{"compound": "beta-Si3N4", "system": "P atom occupying a N lattice site, on the N site with 3 Si neighbours at a mean 1.74 Å, net spin 1 μB at charge +1 and 0 μB at charge 0, in a metastable form at charge +1", "method": "HSE06 + one-dimensional multiphonon theory", "remark": "one charge is never the lowest (negative U); one vibration describes it poorly; from an extrapolated curve; such values missed their lab check badly, and real capture can be far faster", "hole trapping cross-section at 300 K, direct multiphonon mechanism, trap charge 0 before capture [cm²]": 9.4e-15, "hole trapping cross-section at 150 K, direct multiphonon mechanism, trap charge 0 before capture [cm²]": 1.4e-14, "hole trapping cross-section at 450 K, direct multiphonon mechanism, trap charge 0 before capture [cm²]": 7.2e-15, "hole trapping coefficient at 300 K via direct multiphonon emission, trap charge state 0 prior to capture [cm³/s]": 1.1e-07, "thermal activation energy of σp near 300 K, hole capture by the defect in charge state 0 [eV]": -0.02}
{"compound": "m-HfO2", "system": "interstitial H, net spin 1 μB at charge 0 and 0 μB at charge -1", "method": "HSE06 + one-dimensional multiphonon theory", "remark": "one charge is never the lowest (negative U); the host also self-traps holes; from an extrapolated curve; other routes probably dominate; near or past the s-wave limit, so it only shows fast capture; depends on where the coupling is taken; such values missed their lab check badly, and real capture can be far faster", "hole trapping cross-section at 300 K, direct multiphonon mechanism, trap charge -1 before capture [cm²]": 3.7e-16, "hole trapping cross-section at 150 K, direct multiphonon mechanism, trap charge -1 before capture [cm²]": 2.7e-16, "hole trapping cross-section at 450 K, direct multiphonon mechanism, trap charge -1 before capture [cm²]": 6.9e-16, "hole trapping coefficient at 300 K via direct multiphonon emission, trap charge state -1 prior to capture [cm³/s]": 2.4e-09, "thermal activation energy of σp near 300 K, hole capture by the defect in charge state -1 [eV]": 0.03}